Q: What does r2SCAN give for K2PaOs3O12 (R-3m)?
A: The volume is 15.5 Å³/atom.

Task: estimate the r2SCAN+rVV10 result for LaAgSn2Te4 (P2/m).
Answer: occupation n_4d per Ag atom 9.9, occupied Ag 4d band center relative to the valence band maximum -4.03 eV, occupation n_5d per La atom 1.9, occupation n_4f per La atom 0.2, occupied La 4f band center relative to the valence band maximum -1.88 eV and occupation n_5s per Sn atom 1.9

Task: estimate the r2SCAN+U result for trigonal K3Ag2CrF9 (P-3m1).
Answer: μ_Ag 0.31 μ_B and μ_Cr 2.42 μ_B

Q: What does r2SCAN give for hexagonal CaCuAs (P63/mmc)?
A: The ΔE(VB1–VB2) is 0.00 eV.

Task: estimate the r2SCAN+rVV10 result for triclinic C11H10ClNO2S (P-1).
Answer: elastic tensor component C11 15.6 GPa, elastic tensor component C12 6.2 GPa, elastic tensor component C13 7.9 GPa, elastic tensor component C22 24.9 GPa, elastic tensor component C23 8.2 GPa and elastic tensor component C33 28.0 GPa

Task: estimate the r2SCAN result for tetragonal LaNi4Zn8 (I4/mmm).
Answer: ρλ product along the least favorable axis 17.7 ×10⁻¹⁶ Ω m²

Task: estimate the r2SCAN result for orthorhombic CsYCdF6 (Imma).
Answer: formation energy -3.42 eV per atom

Q: What does r2SCAN give for trigonal BaRhIrO6 (P312)?
A: The formation energy is -1.39 eV per atom.

Q: What does r2SCAN+rVV10 give for tetragonal CdBi2 (I4/mmm)?
A: The L* (CIELAB colour) is 88, the CIELAB a* (+ red, − green) is -3, the b* (CIELAB color) is 14 and the colour coordinate C* (CIELAB) is 14.

Q: What does r2SCAN give for trigonal K3TcO5 (P3121)?
A: The electric field gradient Vzz at Tc is -18.7 ×10²¹ V/m², the EFG asymmetry parameter η at the Tc site is 0.01, the unsigned quadrupole coupling constant (QCC) of Tc is 58.2 MHz and the max. NQR freq. (Tc) is 9.71 MHz.

Q: What does r2SCAN give for Ho3Pd4Ge4 (Immm)?
A: The modulus of rigidity is 65.1 GPa, the Young's modulus is 167 GPa, the Poisson's ratio is 0.28, the D_calc is 9.94 g/cm³, the inverse volume compressibility is 125 GPa and the universal anisotropy factor AU is 0.05.

Task: estimate the r2SCAN result for monoclinic Sc3TaNb2C6 (C2/m).
Answer: ρλ product along the least favorable axis 29.6 ×10⁻¹⁶ Ω m²

Task: estimate the r2SCAN+U result for tetragonal Ca2FeSbO6 (I4/m).
Answer: electric field gradient Vzz at Sb 1.65 ×10²¹ V/m², EFG asymmetry parameter η at the Sb site 0.00, unsigned quadrupole coupling constant (QCC) of Sb 21.7 MHz and max. NQR freq. (Sb) 6.50 MHz

Task: estimate the r2SCAN result for Hf2AgN (Cmcm).
Answer: R at λ = 450 nm 50 %, R at λ = 550 nm 55 %, R at λ = 633 nm 58 % and R at λ = 650 nm 57 %

Q: What does r2SCAN+rVV10 give for triclinic C22H26CuF6N6O2Si (P-1)?
A: The formation energy is -0.49 eV per atom.

Task: estimate the r2SCAN result for tetragonal Zr5TiIn4 (P4/mmm).
Answer: compression modulus 100 GPa